Calculated properties

Calculations on an ordered monolayer of the sulfonic acid C10H5F17O3S (R-SO3H → RSO3* + ½ H2, R = 1H,1H,2H,2H-perfluorodecyl) on (110) face of bare molybdenum (2.38 molecules per nm², 1 per cell) with r2SCAN+rVV10 on rev-vdW-DF2 geometries (remark: this kind of calculation missed its lab check; such changes were mostly too negative) yield a change in work function on coating of -1.46 eV.
With rev-vdW-DF2, we obtain for an ordered monolayer of the thiol C6H6S (R-SH → RS* + H*, R = phenyl, H* on a surface anion) on bare hexagonal La2O3(0001) (2.99 molecules per nm², 2 per cell) (remark: this kind of calculation missed its lab check; such changes were mostly too negative; includes a rearrangement of the surface) a change in work function on coating (the step in the vacuum level, with no band bending) of 0.22 eV.
With r2SCAN+rVV10 on rev-vdW-DF2 geometries, we obtain for an ordered monolayer of the carboxylic acid C19H38O2 (R-COOH → RCOO* + H*, R = octadecyl, H* on a surface anion) on bare wurtzite ZnO(10-10) (4.47 molecules per nm², 3 per cell) (remark: this kind of calculation missed its lab check; such changes were mostly too negative) a change in work function on coating (the step in the vacuum level, with no band bending) of -0.52 eV.
Calculations on an ordered monolayer of the alkyne C10H18 (R-C≡CH → RCC* + ½ H2, R = octyl) on (111) face of bare silver (3.97 molecules per nm², 2 per cell) with rev-vdW-DF2 (remark: this kind of calculation missed its lab check; such changes were mostly too negative) yield a change in work function on coating of -1.37 eV.
Calculations on an ordered monolayer of the alcohol C8H18O (R-OH → RO* + H*, R = octyl, H* on a surface anion) on bare tetragonal SrTiO3(001), TiO2-ended (4.95 molecules per nm², 3 per cell) with r2SCAN+rVV10 on rev-vdW-DF2 geometries (remark: this kind of calculation missed its lab check; such changes were mostly too negative) yield a change in work function on coating (the step in the vacuum level, with no band bending) of -0.71 eV.
Calculations on an ordered monolayer of the carboxylic acid C13H23F3O2 (R-COOH → RCOO* + H*, R = 12,12,12-trifluorododecyl, H* on a surface anion) on bare rutile SnO2(110) (4.66 molecules per nm², 2 per cell) with optB88-vdW on rev-vdW-DF2 geometries (remark: this kind of calculation missed its lab check; sensitive to the slab's thickness; such changes were mostly too negative; not every molecule is bonded to the surface; protons moved, so the layer isn't quite the equation's product) yield a change in work function on coating (the step in the vacuum level, with no band bending) of -0.34 eV.
With BEEF-vdW on rev-vdW-DF2 geometries, we obtain for an ordered monolayer of the aminosilane C10H12F5NSi (O-H* + R-SiMe2(NMe2) → O-SiMe2R* + HNMe2, R = pentafluorophenyl) on hydroxylated α-Al2O3(0001), with 15.3 bridging OH per nm² (2.04 molecules per nm², 2 per cell) (remark: this kind of calculation missed its lab check; such changes were mostly too negative) a change in work function on coating (the step in the vacuum level, with no band bending) of 1.01 eV.
With BEEF-vdW on rev-vdW-DF2 geometries, we obtain for an ordered monolayer of the alkyne C10H18 (R-C≡CH → RCC* + ½ H2, R = octyl) on bare NiAl(110) (4.33 molecules per nm², 1 per cell) (remark: this kind of calculation missed its lab check; such changes were mostly too negative) a change in work function on coating of -1.31 eV.
Calculations on an ordered monolayer of the carboxylic acid C13H26O2 (R-COOH → RCOO* + ½ H2, R = dodecyl) on (111) face of bare platinum (4.28 molecules per nm², 2 per cell) with optB88-vdW on rev-vdW-DF2 geometries (remark: this kind of calculation missed its lab check; such changes were mostly too negative; noisy by about 0.05 eV) yield a change in work function on coating of -2.03 eV.
With rev-vdW-DF2, we obtain for an ordered monolayer of the carboxylic acid C11H5F17O2 (R-COOH → RCOO* + ½ H2, R = 1H,1H,2H,2H-perfluorodecyl) on bare Al(111) (3.63 molecules per nm², 1 per cell) (remark: this kind of calculation missed its lab check; such changes were mostly too negative; a thicker slab binds a little more weakly) a change in work function on coating of 0.44 eV.
Calculations on an ordered monolayer of the phosphonic acid C10H6F17O3P (R-PO(OH)2 → RPO3H* + ½ H2, R = 1H,1H,2H,2H-perfluorodecyl) on (111) face of bare nickel (3.21 molecules per nm², 1 per cell) with r2SCAN+rVV10 on rev-vdW-DF2 geometries (remark: this kind of calculation missed its lab check; such changes were mostly too negative) yield a change in work function on coating of 0.26 eV.
Calculations on an ordered monolayer of the phosphonic acid C12H27O3P (R-PO(OH)2 → RPO3H* + H*, R = dodecyl, H* on a surface anion) on clean (110) facet of RuO2 (2.55 molecules per nm², 1 per cell) with optB88-vdW on rev-vdW-DF2 geometries (remark: this kind of calculation missed its lab check; r2SCAN+rVV10's magnetism here may be an artefact; such changes were mostly too negative; noisy by about 0.05 eV; without spin, though the layer may be magnetic) yield a change in work function on coating of -0.97 eV.